compound & symmetry & theory & remark & formation energy per atom [eV atom⁻¹] \\
\hline
tetragonal SrMgZn3 & I-4m2 & HSE06 & doubtful: it includes the strain energy of another functional's geometry & -0.16 \\
monoclinic In2Al2N3As & Cm & r2SCAN & - & -0.50 \\
tetragonal ZrHfPt & P4/nmm & MS2 & doubtful: it includes the strain energy of another functional's geometry & -0.75 \\
K2AsBr5 & C2 & r2SCAN & - & -1.31 \\
orthorhombic Cd2Zn3S3Se2 & Imm2 & r2SCAN & - & -0.86 \\
TiWO5 & Amm2 & r2SCAN & - & -2.62 \\
monoclinic arsenic sulfoiodide & P2_1/m & rVV10 & - & -0.40 \\
cubic Ta2WRh & Fm-3m & HSE06 & - & -0.31 \\